DFT results

* amorphous Ga-Zn mixed oxide with a molar Ga-to-Zn ratio of 2:1, Ga atom (bonded to 4 O; 3.74 Å from the defect) at an O vacancy (charge +2; the missing O was bonded to 2 Ga and 1 Zn; nearest metals Ga at 1.9 Å, Ga at 2.0 Å, Zn at 2.0 Å, Zn at 3.2 Å and Ga at 3.3 Å): LAK on r2SCAN geometries (remark: such values missed their lab check; a learned potential made the glass; includes a lasting rearrangement of the glass) C_Q(⁷¹Ga) 12.1 MHz